| Formula | System | Method | Remark | r(Os-C) [angstrom] |
|---|---|---|---|---|
| gaseous OsMe⁻ | triplet, anion of: methylosmium | ωB97X-D3(BJ) | a ground state's spin is unsure | 2.018 |